crystal & space group & theory & result \\
\hline
Rh₂CsSe₂ & I4/mmm & r²SCAN+rVV10 & theoretical density 6.97 g/cm^3; decomposition energy ΔE_d (compound minus competing phases) 90 meV atom⁻¹; cohesive energy (E_coh) 4.15 eV per atom; Fermi-level density of states 0.80 per eV per atom \\
HgCuSeI & Pna2₁ & r²SCAN+rVV10 & theoretical density 7.07 g/cm^3; decomposition energy ΔE_d (compound minus competing phases) 14 meV atom⁻¹; cohesive energy (E_coh) 2.50 eV per atom \\